With GGA-PBEsol, we obtain for TiCuSb (I4/mmm, #139) an elastic constant C33 of 213.7 GPa, an elastic constant C44 of 34.85 GPa, a Poisson's ratio (Hill average) of 0.318, a longitudinal speed of sound in a polycrystal of 4.973 km/s, a transverse speed of sound in a polycrystal of 2.570 km/s and an elastic Debye temperature of 334.4 K.
Calculations on ReIr4 (I4/m) with GGA-PBEsol yield an elastic constant C33 of 648.4 GPa, an elastic constant C44 of 293.2 GPa, a Poisson's ratio (Hill average) of 0.242, a longitudinal speed of sound in a polycrystal of 5.631 km/s, a transverse speed of sound in a polycrystal of 3.286 km/s and an elastic Debye temperature of 449.0 K.
With GGA-PBEsol, we obtain for Sc4InSnC2 (P-6m2) an elastic constant C33 of 185.5 GPa, an elastic constant C44 of 51.70 GPa, a Poisson's ratio (Hill average) of 0.232, a longitudinal speed of sound in a polycrystal of 5.916 km/s, a transverse speed of sound in a polycrystal of 3.495 km/s and an elastic Debye temperature of 440.6 K.
Calculations on TiTa2Si2 (P4/mbm, #127) with GGA-PBEsol yield an elastic constant C33 of 335.1 GPa, an elastic constant C44 of 158.5 GPa, a Poisson's ratio (Hill average) of 0.228, a longitudinal speed of sound in a polycrystal of 6.153 km/s, a transverse speed of sound in a polycrystal of 3.653 km/s and an elastic Debye temperature of 486.6 K.